Computed values

Formula & System & Functional & Remark & Result \\
\hline
conversion of adsorbed CH$_{3}$CHC(O)CHCHCHCH and adsorbed oxygen into adsorbed CH$_{3}$CHC(O)CHCHCHC and adsorbed OH on Ir(111) & - & rev-vdW-DF2 & this method missed its lab check & activation barrier from the separately adsorbed reactants 1.43 eV \\
Mo(110) with half a monolayer of O adsorbed at three-fold hollows in a (2×1) pattern & C atom (bonded to 3 H and Hf) of intact adsorbed HfCp2Me2, 0.89 nm⁻² coverage & r²SCAN+rVV10 & at best metastable, as a reacted form is lower & bond length C-H 1.10 Å; bond length C-Hf 2.24 Å; height above the adsorbate-free surface's top heavy atom 3.2 Å \\
hydroxylated monoclinic HfO$_{2}$(-111) slab carrying 2.3 bridging and 2.3 terminal OH groups per square nanometer & band of the Hf-O stretch of OH bonded to Hf (one mode per cell) at the reacting site after the step O-H* + HfI4 → O-HfI3* + HI, 1.3 nm² per periodic cell & r²SCAN+rVV10 & such values missed their lab check in r2SCAN+rVV10; the product may have lower forms & harmonic wavenumber 597 cm-1; harmonic wavenumber with D in place of H 589 cm-1 \\
I adsorbed on clean Pt(111), coverage 11.2 nm⁻² & 0.80 nm² slab cell & r²SCAN+rVV10 & a rebuilt layer, which a real surface needn't reach; from a provisional projection; r2SCAN+rVV10's magnetism here may be an artefact & mean ICOHP of the intact back bonds to Pt before the modification (surface Pt bonded to 1 I of the added atoms) -1.08 eV; mean ICOHP of the intact back bonds to Pt after the modification (surface Pt bonded to 1 I of the added atoms) -1.06 eV \\